Within r2SCAN with HSE06 band edges, a N-on-O substitution (N_O) in LaTa₃O₉ (Pnma, no. 62) (crystallographic site 8d, x/a = 0.03, y/b = 0.03, z/c = 0.16) is found to have a zero phonon line (electron capture at charge 0) of 2.89 eV, a relaxation energy (electron capture at charge 0) of 1.17 eV, a mean phonon energy (electron capture at charge 0) of 56 meV, a lower bound on the Huang Rhys factor (electron capture at charge 0) of 20.9, a classical barrier to nonradiative capture (electron capture at charge 0) of 0.63 eV and an emission peak if radiative (electron capture at charge 0) of 1.72 eV. Within r2SCAN with HSE06 band edges, a Sn-on-In substitution (Sn_In) in Sc₃InS₆ (R3, no. 146) (growth conditions giving the lowest defect formation energy) is found to have a formation energy with Fermi level at valence band top (charge +1) of -1.13 eV, a formation energy with Fermi level at valence band top (charge 0) of 0.46 eV and a formation energy with Fermi level at valence band top (charge -1) of 2.08 eV.